Computed values

r2SCAN run on Mo5P6 [P-62m, No. 189] finished: density ρ = 6.52 g/cm^3, E_compound − E_competing phases = 140 meV/atom, energy of cohesion = 4.93 eV/atom, electronic DOS g(E_F) = 0.31 per eV per atom
r2SCAN run on Cd2Ca6As2S5 [R-3m, No. 166] finished: G = 38 GPa, elastic modulus = 94 GPa